Compound; System; Method; Remark; Result
4H-SiC; Si monovacancy complexed with a B-for-C substitution (V_Si–B_C), on the hexagonal C and hexagonal Si sites, net moment 0 μB at charge +1 and 1 μB at charge 0; r2SCAN meta-GGA; "one charge is never the lowest (negative U); the same atoms are lower as another defect; the spin is unsure; it has rearranged away from the named sites; such energies were too low in their lab check"; "E_em for electron capture at q = +1 (vertical, if radiative) 0.27 eV; E_opt (vertical), electron photoionization to the conduction band from charge 0 1.32 eV; photon energy of vertical emission on hole capture at charge 0, if radiative 1.29 eV; vertical optical ionization energy, hole to the valence band, initial charge state +1 2.34 eV"
regular Sn-Al bond with added 2 F near the interface of amorphous Al2O3 on SnO(001); 0.7 Å deep in SnO, measured from interface 1; HISS; "one site in one model; not checked against measurements"; "passivation reaction energy relative to F2 molecules, with the Fermi level at SnO midgap (negative if exothermic) -7.30 eV; passivation reaction energy (negative if exothermic) from 2 HF, releasing H2 (Fermi level at mid-gap of SnO) -1.22 eV"
pristine α-Al2O3(0001); reaction Al* + 3 HCl(g) + THF(g) → Al vacancy holding 3 H + AlCl3(THF)(g) at a top Al atom (originally bonded to 3 O), simulation cell with a 1.37 nm² cross-section parallel to the surface; r2SCAN+rVV10; not checked against measurements; overall energy of reaction per atom etched -3.05 eV
clean rutile GeO2(110); ordered monolayer of the thiol C10H5F17S (R-SH → RS* + H*, R = 1H,1H,2H,2H-perfluorodecyl, H* on a surface anion), Γ = 3.74 molecules nm⁻², 2/cell; rev-vdW-DF2; "this kind of calculation missed its lab check; sensitive to the slab's thickness"; monolayer thickness (top atom of the uncoated surface to top atom of the molecules, excluding H) 13.7 angstrom
orthorhombic Hf0.5Zr0.5O2 MIM structure with W(001) electrodes; "O atom (bonded to 2 W at 2.05 to 2.18 Å and 2 Hf at 2.14 to 2.21 Å; 3.9 Å from the defect's centre; 1.6 Å into the orthorhombic Hf0.5Zr0.5O2 from the electrode's outer plane that the polarization points towards) at F on O's site (2.1 Å into the orthorhombic Hf0.5Zr0.5O2 from the electrode's outer plane that the polarization points towards) in a stack"; LAK ΔSCF on r2SCAN geometries; "atoms' shifts narrowly missed their lab check; one small model of the interface; the oxide's binding energies are probably too high"; O 1s core-electron binding energy (CEBE) from the Fermi level, with one-line calibration to experiment 531.02 eV
clean Ge(111)-2×2 with adatoms; "reaction Sb(CH3)3(g) → Sb(CH3)2* + CH3* (dissociative adsorption; Sb(CH3)2 goes to the Ge adatom and CH3 to the Ge rest atom) at an adatom and the nearest rest atom (bare Ge and bare Ge), 1.66 nm² cell"; r2SCAN+rVV10; -; "ZPE(adsorbed state before reaction) − ZPE(separated reactants) 0.03 eV; change in the product's energy relative to the separated reactants on including ZPE 0.03 eV"
V_O + S near the interface of a-La2O3 on a-SiO2; depth in a-La2O3 = 1.8 Å, relative to interface 1; HSE06 hybrid DFT; "one site in one model; the defect moves or rebonds away from this site; includes a wider rearrangement of the stack; an unsure charge correction; its depth differs with its charge; this method missed its lab check"; E(+2/0) − E_V, with E_V of amorphous La2O3 2.45 eV
Pb-doped 4H-SiC (P6₃mc, 1.56% of Si sites substituted, 7.6×10²⁰ cm⁻³); charge-neutral periodic doping, hexagonal site bonded to 4 carbon atoms, cell fixed to the undoped r2SCAN lattice, dopant site symmetry 3m, no spin-orbit interaction; TASK on r2SCAN geometries; "not checked against measurements; another form is close in energy, and other methods may prefer it"; "doping-induced shift of the lowest sublevel of the split valence band edge -0.376 eV; weight of the lowest split VBM level in the spectral function 8 %; doping shift ΔE_v of the second-lowest-energy component of the split VB edge 0.031 eV; Bloch spectral weight of the second level of the split VBM in order of increasing energy 90 %"